First-principles data

hexagonal HgO (P3121), scheme: MBD-FI, parts: chains by HSE06 without dispersion (on r²SCAN+D4's structures) => interchain Eb (HSE06, no vdW) 96 meV/Å
C10H17 (P-1, triclinic), scheme: MBD, parts: chains by HSE06 without dispersion (on r²SCAN+D3's structures) => interchain Eb (HSE06, no vdW) -17 meV/Å